C2Mn2Y (space group Fddd) / DFT (r2SCAN) / L* 73 / CIE a* 3 / CIELAB b* 4 / chroma (C*ab) 5